Simulation summary

DFT (PBEsol) gives SnSi5 (No. 119) (+1.2% uniaxial strain along [110]) a strain energy of 0.997 meV per atom and an axial stress under uniaxial loading (tensile positive) of 1.221 GPa.
DFT (PBEsol) predicts that LiScPb2O6 (No. 146) (+0.8% uniaxial strain along [11-20]) has a strain energy of 0.351 meV per atom and an axial stress under uniaxial loading (tensile positive) of 1.126 GPa.
PET-MAD-S 1.6 (machine-learned potential) gives Sc2InAlN4 (No. 12) (-0.8% uniaxial strain along [100]) a strain energy of 0.875 meV per atom and an axial stress under uniaxial loading (tensile positive) of -3.189 GPa.
SevenNet-l3i5 (machine-learned potential) predicts that Ba4SeTe3 (No. 47) (-2.4% biaxial strain in the (001) plane, other dimensions held) has a strain energy of 9.737 meV per atom and a mean in-plane stress σ∥ (positive = tensile) of -1.669 GPa.
PET-OMAD-S (machine-learned potential) predicts that AgSn2 (No. 225) (+1.6% biaxial strain in the (111) plane, other dimensions held) has a strain energy of 4.445 meV per atom and a mean in-plane stress σ∥ (positive = tensile) of 1.936 GPa.
r2SCAN meta-GGA predicts that cubic zinc monoselenide (+1.5% uniaxial strain along [001]) has a strain energy of 0.828 meV per atom and an axial stress under uniaxial loading (tensile positive) of 0.793 GPa.
PET-MAD-S 1.6 (machine-learned potential) gives stannite Cu2CdSnTe4 (+0.75% uniaxial strain along [100]) a strain energy of 0.146 meV per atom and an axial stress under uniaxial loading (tensile positive) of 0.219 GPa.
rVV10 gives MgAu2F8 (No. 12) (-3% biaxial strain in the (001) plane) a strain energy of 11.67 meV per atom and a mean in-plane stress σ∥ (positive = tensile) of -4.762 GPa.
GFN1-xTB (tight binding) gives Ge5Si (No. 119) (+1.6% biaxial strain in the (001) plane) a strain energy of 4.015 meV per atom and a mean in-plane stress σ∥ (positive = tensile) of 1.655 GPa.
DFT-LDA predicts that AuCuF6 (R-3) (+3% shear strain between [0001] and [11-20]) (remark: doubtful: it relaxed to a cell whose proportions differ from the given one's by over 8%) has a strain energy of 1.147 meV per atom and a shear stress of 1.027 GPa.
r2SCAN meta-GGA gives magnesium boronitride (Mg3BN3) (No. 123) (+1.2% uniaxial strain along [001]) a strain energy of 1.244 meV per atom and an axial stress under uniaxial loading (tensile positive) of 3.110 GPa.
DFT (PBEsol) predicts that B2 CoGa (+1% uniaxial strain along [001]) has a strain energy of 0.312 meV per atom and an axial stress under uniaxial loading (tensile positive) of 0.731 GPa.
PET-MAD-S 1.6 (machine-learned potential) gives LaLu3N2Se2F2 (No. 8) (+1% biaxial strain in the (010) plane, other dimensions held) a strain energy of 1.888 meV per atom and a mean in-plane stress σ∥ (positive = tensile) of 1.566 GPa.
r2SCAN+D3(BJ) gives Cs3RbTe2 (No. 115) (+1.5% biaxial strain in the (001) plane) a strain energy of 1.435 meV per atom and a mean in-plane stress σ∥ (positive = tensile) of 0.269 GPa.
r2SCAN+rVV10 predicts that SrBi2O4 (No. 12) (+2% uniaxial strain along [001]) has a strain energy of 0.576 meV per atom and an axial stress under uniaxial loading (tensile positive) of 0.495 GPa.
MACE-MPA-0 (machine-learned potential) gives FeB-type HfSi (Pnma) (+1.5% biaxial strain in the (100) plane) a strain energy of 6.896 meV per atom and a mean in-plane stress σ∥ (positive = tensile) of 4.189 GPa.